## Ga2S3 (I4_1md, tetragonal), -2% uniaxial strain along [001]
HSE06 results
mean transverse normal strain: 0.230 %

## PbCaLi2Cl6 (R3, rhombohedral), +1.5% uniaxial strain along [0001]
HSE06 results
mean transverse normal strain: -0.248 %

## VNbO5 (P4/nmm, tetragonal), +1% uniaxial strain along [001]
r2SCAN results
mean transverse normal strain: -0.184 %

## Co6UGe6 (P6/mmm, hexagonal), +2.4% uniaxial strain along [11-20]
PBEsol results
mean transverse normal strain: -0.535 %

## Hg3CdBe3S7 (R3m, rhombohedral), +0.5% uniaxial strain along [0001]
r2SCAN results
mean transverse normal strain: -0.190 %

## tetragonal TiCaO3 perovskite, +1.5% uniaxial strain along [110]
HSE06 results
mean transverse normal strain: -0.295 %

## Mn3N2 (I4/mmm, tetragonal), -1.5% uniaxial strain along [001]
PBEsol results
remark: not the ground state
mean transverse normal strain: 0.425 %

## Zn2Cu2Mg3P4 (P-3m1, trigonal), -2.4% uniaxial strain along [11-20]
r2SCAN results
mean transverse normal strain: 0.797 %